DFT results

| formula | space group | system | functional | substitution energy E_sub [eV] |
|---|---|---|---|---|
| Ta2Nb4C3 | Cm | W substituting for Nb (site 4 of 4), 1 in 12 | HSE | 0.8 |
| pyrite-type PdSe2 | - | Na substituting for Pd, 1-in-8 replacement | r²SCAN | -1.1 |